First-principles data

crystal, case, method, remark, result
"freestanding HfO2 membrane with (201) faces and 3 cation layers, derived from the antipolar orthorhombic Pbca polymorph", "indexed on a 10.0 × 5.2 × 5.0 Å cell, bare", r²SCAN+rVV10, "not checked against measurements; the film left that phase as it relaxed, and what it became depends on the search", "surface excess energy per unit area relative to the parent crystal, averaged over both sides 1.790 J/m2; energy with respect to the bulk monoclinic (P21/c) phase 1401.3 meV per cation; absolute electrostatic potential energy difference between the vacuum regions on either side of the slab 0.00 eV"
Pca2_1 ZrO2 (011) slab in vacuum (8 cation layers), "polar axis c, at +3% biaxial strain, bare, faces named by its polarization as cut", r²SCAN on r²SCAN+rVV10 geometries, "not checked against measurements; the film left that phase as it relaxed, and what it became depends on the search", "slab excess energy over the equally strained bulk, divided by the combined area of both faces 1.314 J/m2; energy relative to the unstrained bulk monoclinic (P21/c) phase 510.6 meV per cation; E_vac(P+ face) − E_vac(P− face) 0.00 eV"